DFT results

* orthorhombic AgCuRh$_2$Zr$_8$ (No. 47), m/n superlattice, m = 1, n = 1: mBEEF density of states within about 0.4 eV of the Fermi level 0.631 states/eV per atom
* tetragonal ordered Hf$_{0.5}$Ti$_{0.5}$In$_{0.5}$Ga$_{0.5}$ (No. 99): r2SCAN density 9.241 g/cm³, mean distance to the nearest neighbour 2.849 Å, lattice constant a 2.981 Å, lattice constant c 8.311 Å, mean distance from Ga to its 12 nearest neighbours 2.877 Å
* Ir2SiGeP2 (Pm), 2 + 2 superlattice: r2SCAN shear modulus (Hill average) 133.9 GPa, Young's modulus (Hill average) 326.5 GPa, Poisson's ratio (Hill average) 0.220, longitudinal speed of sound in a polycrystal 6.189 km/s, transverse speed of sound in a polycrystal 3.710 km/s, elastic Debye temperature 489.4 K
* hexagonal SnIn (No. 187), m/n superlattice, m = 3, n = 3: HSE06 density of states within about 0.4 eV of the Fermi level 0.482 states/eV per atom